| formula | symmetry | system | theory | remark | result |
|---|---|---|---|---|---|
| Ir2Ni | P-3m1 | biaxially strained by +0.75% in the (11-20) plane | r2SCAN | - | volume 13.3 Å³ per atom |
| MgZrO3 | R-3c | - | r2SCAN | - | energy of formation -3.34 eV per atom |
| Mg3Cd2ZnS6 | P-4m2 | - | PET-MAD-S 1.6 (machine-learned potential) | - | shear modulus (Hill average) 20.73 GPa; Young's modulus (Hill average) 55.92 GPa; elastic constant C11 96.29 GPa; elastic constant C12 33.54 GPa; elastic constant C13 53.88 GPa; elastic constant C33 78.43 GPa |
| Na2SnCl4I2 | I4/mmm | - | MACE-MPA-0 (machine-learned potential) | without LO-TO splitting | top optical phonon 300 cm⁻¹ |